According to r²SCAN+rVV10 shifted to the HSE06 gap, monoclinic CaCd<sub>5</sub>Cl<sub>12</sub> [C2/m] has an onset of direct absorption at 1 per μm of 5.25 eV, a theoretical onset above band gap of 0.15 eV, an onset of direct absorption at 10 per μm of 5.94 eV, a direct absorption at 589 nm of 0.00 per μm and an efficiency of an ideal solar cell 0.5 μm thick by direct absorption of 0.0 %. According to r²SCAN shifted to the HSE06 gap, Ba6Bi2Te3O18 [Immm] has an onset of direct absorption at 1 per μm of 3.82 eV, a theoretical onset above band gap of 0.66 eV, an onset of direct absorption at 10 per μm of 4.10 eV, a direct absorption at 589 nm of 0.00 per μm and an efficiency of an ideal solar cell 0.5 μm thick by direct absorption of 0.3 %.